t-lanthanum niobate (uniaxially strained by +3% along [001]) was studied in SOGGA, where its ΔE vs. the undeformed cell equals 4.429 meV/atom and its uniaxial stress (tension positive) equals 3.661 GPa.
GaIn2B2N5 in Cm was studied in DFT-PBEsol (remark: doubtful), where its hole effective mass mh* harmonically averaged over directions equals 0.348 m₀.
Within DFT-PBEsol, Ag1 Cu1 Ge1 Pb1 S3 Se1 in P1 is found to have a hole effective mass mh* harmonically averaged over directions of 1.024 m₀, a polycrystalline shear modulus in the Voigt-Reuss-Hill approximation of 16.02 GPa, a Young's modulus (Voigt–Reuss–Hill average) of 41.66 GPa, a Hill-averaged Poisson ratio of 0.300 and an isotropic aggregate VP of 3.081 km s⁻¹.
InAsO4 in Cmcm was studied in DFT (r2SCAN), where its hole effective mass mh* harmonically averaged over directions equals 1.696 m₀ and its maximum zone-centre vibrational frequency of the computational cell equals 911.6 cm-1.
C1 Hf1 Mo1 N2 Zr1 in Cmcm (pressure: 4 GPa) was studied in DFT (r2SCAN), where its longest N bond length in the first coordination shell equals 2.327 angstrom and its volume change equals -1.416 %.
In the lab, unstrained BeO (hexagonal, P63mc) shows a refractive index of 1.719 (293 K). In the lab, unstrained BeO (wurtzite, P63mc) shows an exciton binding energy of 175 meV. Within G0W0+BSE, BeO in P42/mnm (-2% biaxial strain in the (110) plane) is found to have a binding energy E_bind of the lowest momentum-direct exciton of 0.721 eV and a refractive index at 589 nm including excitonic effects of 1.704.
C2 Pb5 Sn1 in I-4 was studied in PET-OMat-S (machine-learned potential), where its average volume per atom equals 28.8 Å³/atom.
Within PET-MAD-S 1.6 (machine-learned potential), Mo1 Nb3 Ru2 in Cmmm ((001)-plane biaxial strain: +1.5%, cell clamped out of plane) (remark: without LO-TO splitting) is found to have a top zone-centre optical mode of 216 cm-1.
Within DFT (r2SCAN), Bi1 La1 Rb2 S4 in P2/m is found to have an average volume per atom of 29.9 Å³/atom.
Within GFN1-xTB (tight binding), As1 B2 P1 in P-4m2 (m/n superlattice, m = 2, n = 2) is found to have an average volume per atom of 12.5 Å³/atom.
Within DFT (r2SCAN), Fe5 W3 in P4/mmm (pressure: 3 GPa) is found to have a net magnetic moment μ of 1.29 μB per atom.
tantalum monoxide in R-3m was studied in AM05, where its density of states N(E) averaged over approximately EF ± 0.2 eV equals 0.424 states/eV per atom and its ⟨vF⟩ equals 7.854 10⁵ m/s.